Calculated properties

InGaO3 (R-3) was studied in HSE06@PBE, where its computed lowest direct bandgap equals 3.544 eV. In experiments on InGaO3 (β-Ga2O3 type, C2/m), the band gap is 3.3 eV (approximate).

Within PET-OMAD-S (machine-learned potential), cubic Nb3Au (Pm-3n, cubic) is found to have a formation enthalpy of -0.1 eV atom⁻¹.

Within rev-vdW-DF2, the neutral copper interstitial in 2H-tungsten telluride (supercell of 24 atoms, under tellurium-rich conditions) is found to have an E_form of 1.4 eV.

Within PW91, hexagonal CoCu (P-6m2, hexagonal) is found to have a total magnetic moment per atom of 0.8 μ_B/atom.